formula, symmetry, method, N(EF) [per eV per atom]
In2ZnAg2, "C2/c, monoclinic", DFT (r2SCAN), 0.30